First-principles data

| Compound | Space group | System | Functional | Result |
|---|---|---|---|---|
| BaNiAlSi2 | Pnma | - | r2SCAN | heat of formation -0.4 eV/atom |
| ErNi2ScO5 | P-1 | - | HSE06 | atomic volume 11 Å3/atom |
| Mn2SeS | P-6m2 | - | HSE06 | theoretical direct band gap 2.77 eV |
| GaRuNbO6 | P-1 | - | r2SCAN+U | magnetic moment 0.0 μB/atom |
| LaMn2Si2 | I4/mmm | - | LDA | magnetization allowing for noncollinear spins 0.39 T; stabilization energy of the lowest collinear or noncollinear state relative to the ferromagnet 98 meV per magnetic atom |
| NaLiLu2(NO3)8 | P1 | (010) surface | r2SCAN | E_surf 0.2 J/m2 |
| Sc2VTe5 | C2/m | - | r2SCAN+rVV10 | heat of formation -1.0 eV/atom |
| HfZrMoAu | P4/nmm | - | r2SCAN | magnetic moment 0.0 μB/atom |